Computed values

compound & symmetry & method & result \\
\hline
trigonal BiMg2I & P-3m1 & r²SCAN+rVV10, averaged at 300 K & average effective mass of holes 0.74 m₀ \\
Y2TeO6 & P321 & a calculation of effective masses (r²SCAN on HSE06's structure, without spin-orbit coupling) & average effective mass of holes 7.44 m₀; electron density-of-states effective mass 0.79 m₀; electron effective mass in the lightest direction 0.75 m₀; largest principal value of the conduction-band effective mass tensor 1.01 m₀; energy separation to the next conduction band at the CBM 0.17 eV; hole DOS mass 7.77 m₀ \\
beta-copper gallium oxide & - & r²SCAN, averaged at 300 K & average effective mass of holes 15.28 m₀ \\
Ge4Te3S & R3m & a calculation of effective masses (r²SCAN on HSE06's structure, without spin-orbit coupling) & average effective mass of holes 0.283 m₀; electron density-of-states effective mass 1.009 m₀; electron effective mass in the lightest direction 0.261 m₀; largest principal value of the conduction-band effective mass tensor 0.487 m₀; energy separation to the next conduction band at the CBM 0.29 eV; hole DOS mass 0.332 m₀ \\
ZnBr2 & R-3m & r²SCAN+D4, averaged at 300 K & average effective mass of holes 1.42 m₀ \\
NbSe2I2 & C2/m & r²SCAN+rVV10, averaged at 300 K & average effective mass of holes 2.01 m₀ \\
Ruddlesden-Popper strontium orthostannate & I4/mmm & a calculation of effective masses (r²SCAN on HSE06's structure, without spin-orbit coupling) & average effective mass of holes 1.63 m₀; electron density-of-states effective mass 0.37 m₀; electron effective mass in the lightest direction 0.36 m₀; largest principal value of the conduction-band effective mass tensor 0.42 m₀; energy separation to the next conduction band at the CBM 1.85 eV; hole DOS mass 3.26 m₀ \\
Sc2Sn3S7 & C2/m & r²SCAN+rVV10, averaged at 300 K & average effective mass of holes 1.84 m₀ \\
orthorhombic IrSBr & Pmmn & r²SCAN+rVV10, averaged at 300 K & average effective mass of holes 0.19 m₀ \\
monoclinic CdSbSe2I & C2/m & r²SCAN+rVV10, averaged at 300 K & average effective mass of holes 0.795 m₀ \\
Ac2MgO4 & Cmce & PBEsol, averaged at 300 K & average effective mass of holes 1.75 m₀ \\
orthorhombic NbBaO2N & Ima2 & a calculation of effective masses (r²SCAN on HSE06's structure, without spin-orbit coupling) & average effective mass of holes 0.36 m₀; electron density-of-states effective mass 0.52 m₀; electron effective mass in the lightest direction 0.12 m₀; largest principal value of the conduction-band effective mass tensor 5.65 m₀; energy separation to the next conduction band at the CBM 0.33 eV; hole DOS mass 0.67 m₀ \\
Cu2MoSe4 & I-42m & r²SCAN+rVV10, averaged at 300 K & average effective mass of holes 0.952 m₀ \\
chalcopyrite silver aluminum diselenide & - & a calculation of effective masses (r²SCAN on HSE06's structure, without spin-orbit coupling) & average effective mass of holes 1.34 m₀; electron density-of-states effective mass 0.17 m₀; electron effective mass in the lightest direction 0.17 m₀; largest principal value of the conduction-band effective mass tensor 0.18 m₀; energy separation to the next conduction band at the CBM 1.15 eV; hole DOS mass 1.89 m₀ \\
rhombohedral arsenic(III) iodide (AsI3) & R-3 & a calculation of effective masses (r²SCAN on HSE06+D3's structure, without spin-orbit coupling) & average effective mass of holes 1.59 m₀; electron density-of-states effective mass 2.99 m₀; electron effective mass in the lightest direction 1.00 m₀; largest principal value of the conduction-band effective mass tensor 1.03 m₀; energy separation to the next conduction band at the CBM 0.17 eV; hole DOS mass 4.76 m₀ \\
mullite-type Ga4Bi2O9 & - & r²SCAN, averaged at 300 K & average effective mass of holes 4.38 m₀ \\